Simulation summary

TiHfCa2O6 (P4/mbm) / DFT (r2SCAN) (remark: doubtful) / direction-averaged hole mass m_h (harmonic mean): 0.787 mₑ
Au2SrSiS4 (I222) / TASK / direction-averaged hole mass m_h (harmonic mean): 0.659 mₑ